Simulation summary

[rev-vdW-DF2] PtSSe/SnS2 van der Waals bilayer sliding from AbC AcB to AbC BaC stacking, upper PtSSe layer with S facing SnS2, Se facing vacuum and Pt in between, stacking written from the bottom layer up, anion sites capitalized, lattice mismatch fully accommodated by strain (remark: not checked against measurements; sensitive to the choice of valence shells): interlayer binding energy (in AbC BaC stacking) = 18.82 meV/Å², sliding barrier (out of AbC BaC stacking) = 22.37 meV per unit cell, sliding barrier per area (out of AbC BaC stacking) = 1.938 meV/Å², sliding barrier (out of AbC AcB stacking) = 16.76 meV per unit cell, peak interlayer shear stress (out of AbC BaC stacking) = 482 MPa
[rev-vdW-DF2] stack of α-In2Se3-type Ga2Se3 (fourfold side up), α-In2Se3-type Ga2Se3 (fourfold side up) and α-In2Se3-type Ga2Se3 (fourfold side down) (bottom to top) in AcBbA BaCcB CaAbC stacking, stacking written from the bottom layer up, anion sites capitalized (remark: not checked against measurements; rough, as the gap is nearly or fully closed; sensitive to the choice of valence shells): interlayer binding energy (per interface) = 16.20 meV/Å²
[rev-vdW-DF2] SnSSe (Se-Sn-S from the bottom) on SnSe2 bilayer sliding from AbC AbC to AbC BcA stacking, stacking written from the bottom layer up, anion sites capitalized, lattice mismatch fully accommodated by strain (remark: not checked against measurements; sensitive to the choice of valence shells): interlayer binding energy (in AbC AbC stacking) = 18.46 meV/Å², sliding barrier (out of AbC AbC stacking) = 35.10 meV per unit cell, sliding barrier per area (out of AbC AbC stacking) = 2.811 meV/Å², sliding barrier (out of AbC BcA stacking) = 6.01 meV per unit cell, peak interlayer shear stress (out of AbC AbC stacking) = 509 MPa